DFT results

AlMe2Cl adsorbed on amorphous SiO2 with 4.1 OH per nm², coverage 0.69 per nm², intact by RPA+rSE@PBEsol//r²SCAN+rVV10 (remark: not checked against measurements; one small patch, and a learned potential made the glass; counts from the monomer, though the vapour can be largely dimers; the surface is metastable, as it has a lower form) → adsorbate binding energy E_b (more negative = stronger binding) -1.46 eV
bare Cu(111), reaction Ru(EtCp)2 → C14H17Ru* + H* (by C-H scission; Ru(EtCp)2 = bis(ethylcyclopentadienyl)ruthenium) at a full inhibitor layer of ethanol (bound by EtOH → C2H5O* + ½ H2; 4.7 per nm²), 1.48 nm² cell, gas at 10 Pa by transition-state theory on optB88-vdW//r²SCAN+rVV10 (remark: not checked against measurements; an unconfirmed saddle; assumes that the H is carried off; the inhibitors move aside, over an unknown barrier; with estimated vibrations) → log10 of the net rate per site in s⁻¹ at 150 °C, ignoring competing reactions -11.8, log10 of the net rate per site in s⁻¹ at 250 °C, ignoring competing reactions -9.7, log10 of the net rate per site in s⁻¹ at 350 °C, ignoring competing reactions -8.2
rock-salt LaS (space group Fm-3m), r2SCAN structure by HSE06 + Boltzmann transport with a constant mean free path (remark: the same calculation in r2SCAN missed its lab check; without dispersion, so weakly bound layers or chains may lie too far apart) → Hall carrier concentration n_H at 295 K (from the magnitude of the mean R_H) 2.25 ×10²² cm⁻³, μ_H(295 K) per nm of mean free path 2.45 cm2/V·s
wurtzite GaN(0001) film sandwiched between two Al(111) electrodes under short-circuit boundary conditions, 8 cation planes thick, fcc Al strained to fit the film, single domain, at the interface that the polarization points toward by r²SCAN+rVV10 (remark: not checked against measurements; an electrode reconstructed; an interface reacted) → vertical distance between the outermost film cations and the electrode's surface plane 2.53 Å, Δz_buckling (first electrode layer) 0.04 Å, QTAIM charge per unit area on the closer half of the electrode 1.62 e/nm², ⟨q_Bader⟩ of the film's outermost N atoms -1.58 e, z(outermost N) − z(outermost cations) in the film (z pointing outward) -0.65 Å
gaseous SnCp2, name: bis(cyclopentadienyl)tin by ωB97X-D3(BJ) → energy of zero-point vibrations 4.545 eV
gaseous Ni(dmap)2, name: bis(1-dimethylamino-2-propoxo)nickel by binary-encounter-Bethe (BEB) theory on Hartree-Fock orbitals with an ωB97M-V threshold (remark: not checked against measurements; Hartree-Fock's electronic state may differ from DFT's) → maximum total electron ionization cross section σ_max 34.6 Å², electron energy at which the ionization cross section peaks 88 eV
reaction CoF2(OH)(g) + e⁻ → CoF2(g) + OH⁺(g) + 2e⁻ by CCSD(T)//ωB97X-D3(BJ) (remark: not checked against measurements) → thermochemical reaction threshold ΔE(0 K) 15.17 eV
monoclinic ZrO2, Re atom occupying a Zr lattice site (ReZr), spin state with total moment 1 μB for defect charge -2 and 0 μB for defect charge -3 by DD-r²SCAN (remark: one charge is never the lowest (negative U); the spin is unsure; one vibration describes it poorly; the host also self-traps holes; such values missed their lab check) → PL band width W(0 K) for hole capture by the -3 state 0.39 eV
wurtzite AlN (space group P63mc), interstitial Cl, charge +1 by HSE06 (partly with r²SCAN force constants) + T-matrix (remark: not checked against measurements; the defect's scattering is probably a little low; a weak resonance can come from the cell's size) → phonon-scattering resonance frequency f_res 4.1 THz
clean Ru(0001) vs. amorphous HfO2 with 6.7 OH/nm², initial uptake of tricarbonyl(trimethylenemethane)ruthenium after the inhibitor butylphosphonic acid (100 Pa; a full layer wherever it stays), at 10 Pa precursor by transition-state theory on rev-vdW-DF2//r²SCAN+rVV10 (no better than guessing on published processes) (remark: this method missed its lab check on sticking probabilities; first steps on ideal surfaces, not a film's selectivity; one patch of a glass that a learned potential made; this approach missed its lab check on selectivity; uptake on HfO2 may be too high; uptake on Ru(0001) is rough) → log10 of the Ru(0001)/HfO2 uptake rate ratio at 150 °C -43.6, log10 of the Ru(0001)/HfO2 uptake rate ratio at 250 °C -35.4
the reaction 1/2 [RhCl(CO)2]2(g) + 4/3 SiH3CH3(g) → RhSi(s) + 1/3 SiHCl3(g) + 2 CO(g) + 11/6 H2(g) + 4/3 CH3(g) by rev-vdW-DF2 (remark: this method missed its lab check, putting depositions too far uphill) → reaction energy (electronic) 1.95 eV, reaction free energy ΔG(T = 200 °C, p_i = 1 bar for each gas) -0.62 eV, reaction free energy ΔG(T = 300 °C, p_i = 1 bar for each gas) -1.09 eV, reaction free energy ΔG(T = 400 °C, p_i = 1 bar for each gas) -1.56 eV
gas-phase reaction SiF3(OSiH3) → SiF3 + OSiH3 by a collision-limit estimate on PBE0-D3(BJ) (remark: not checked against measurements) → log10(k∞,max/s⁻¹) at 200 °C -45.0, log10(k∞,max/s⁻¹) at 300 °C -33.9, log10(k∞,max/s⁻¹) at 400 °C -26.1
an intermediate of the gas-phase reaction WCl5 + Si(OCH3)(OSiH3)3 → W(OSi(OSiH3)3)Cl4 + CH3Cl, doublet, whose only reacting bonds are the old W-Cl and the new W-O; second reactant: a molecular model of a methoxy group; surface modeled: silica by ωB97M-V//ωB97X-D3(BJ) (remark: not checked against measurements; strong spin-orbit coupling is left out) → relative enthalpy ΔH at 298 K (isolated reactants taken as zero) 69.5 kJ/mol
surface decomposition of CH3* to CH2* + H* on the Si termination of TaSi2(10-12) by optB88-vdW//rev-vdW-DF2 (remark: not checked against measurements; the surface itself rearranges) → reaction energy with each species adsorbed separately 0.14 eV
amorphous In-Ga-Zn oxide (In:Ga:Zn = 2:1:2), Zn atom (neighbours O at 1.94, 2.06 and 2.12 Å; H at 1.54 Å; nearest metal Zn at 2.95 Å; 1.54 Å from the defect) at interstitial H (charge -1; as H on metal; nearest metals Zn at 1.5 Å, Zn at 1.9 Å, Zn at 2.3 Å, In at 2.7 Å and Zn at 3.3 Å) by LAK on r²SCAN geometries (remark: such values missed their lab check; a learned potential made the glass; usually not the lowest form at this charge; includes a lasting rearrangement of the glass) → nuclear quadrupole coupling constant C_Q of ⁶⁷Zn -38.1 MHz, electric field gradient asymmetry parameter 0.55
silicon (100)-(2×1) with a single hydrogen on each dimer atom, etch step (*O)(*Si)(*SiH)SiH + HCl(g) → (*O)(*Si)SiHCl + *SiH2 (HCl breaking the Si-Si dimer bond; O inserted in one of its back bonds), simulation cell with a 1.18 nm² cross-section parallel to the surface by transition-state theory on r²SCAN+rVV10 (remark: this method missed its lab check on barriers) → log10(rate/s⁻¹) per free site, from the gas at 1 Torr and 25 °C -17.1, log10(rate/s⁻¹) per free site, from the gas at 1 Torr and 250 °C -8.4, log10(rate/s⁻¹) per free site, from the gas at 1 Torr and 600 °C -3.6, log10 of the rate coefficient in s⁻¹ for crossing the activation barrier from the adsorbed state, 25 °C -12.0, log10 of the rate coefficient in s⁻¹ for crossing the activation barrier from the adsorbed state, 250 °C -1.4, log10 of the rate coefficient in s⁻¹ for crossing the activation barrier from the adsorbed state, 600 °C 4.2